Simulation summary

Compound, Space group, System, Theory, Result
MnPSe4, C2/m, -, HSE12s, magnetization M 0.45 μ_B/atom
MgPb3Sn2Se6, "P3m1, no. 156", "neutral Mg_Sn (site 1 of 2), 36-atom simulation cell", MS1, theoretical largest Eg near the Fermi energy 0.564 eV; theoretical HOMO-LUMO gap 0.564 eV
BiSbSeTe2, "Cm, no. 8", "Ge_Bi (next to 3 Se and 3 Te), 1-in-6 replacement", rev-vdW-DF2, theoretical largest Eg near the Fermi energy 0.356 eV; theoretical HOMO-LUMO gap 0.000 eV
K2NaTlI4, P2/m, -, PBE0, theoretical largest Eg near the Fermi energy 4.801 eV; theoretical HOMO-LUMO gap 4.801 eV